Computed values

With RPBE, we obtain for germanium (Fd3̄m, no. 227) ((110) equi-biaxial tensile straining with free Poisson relaxation perpendicular to the plane) an average biaxial true stress at 12% equibiaxial strain of 8.77 GPa, an average biaxial true stress at 14% equibiaxial strain of 9.08 GPa, an average biaxial true stress at 16% equibiaxial strain of 9.12 GPa and an average biaxial true stress at 17% equibiaxial strain of 8.98 GPa.

With r²SCAN, we obtain for ruthenium aluminide (Pm3̄m, no. 221) ((111) equi-biaxial tensile straining with free Poisson relaxation perpendicular to the plane) (remark: run without spin, though a magnetic state lies lower at the highest stress; past the first instability in r2SCAN) an average biaxial true stress at 10% equibiaxial strain of 30.4 GPa, an average biaxial true stress at 12% equibiaxial strain of 33.3 GPa, an average biaxial true stress at 14% equibiaxial strain of 35.3 GPa, an average biaxial true stress at 16% equibiaxial strain of 36.5 GPa, an average biaxial true stress at 18% equibiaxial strain of 37.1 GPa and an average biaxial true stress at 20% equibiaxial strain of 37.2 GPa.